At the PBEsol on HSE06 geometries level, Pt on Ga's site in wurtzite GaN (P63mc) (charge 0, spin 3/2, about C3v symmetry, nucleus: Ga with 4 N at 1.93 to 1.95 Å, 3.21 Å from the atom with the most spin, mean of 6 alike) (remark: the isotropic part lacks core polarization) shows an A$_{iso}$(⁶⁹Ga) of 0.25 MHz and a dipolar hyperfine coupling T(⁶⁹Ga) (A∥ = A$_{iso}$ + 2T) of -0.97 MHz.